Simulation summary

Ti5Si3 (P63/mcm), Y migration by the vacancy mechanism, on Ti's site, paired with a vacancy of Ti by DFT (r2SCAN) => magnetic moment of Y (in the lowest state) 0 μB, relaxation volume (in the lowest state) 6.0 Å³, shortest Y-Si distance (in the lowest state) 2.69 Å, shortest Y-Ti distance (in the lowest state) 3.13 Å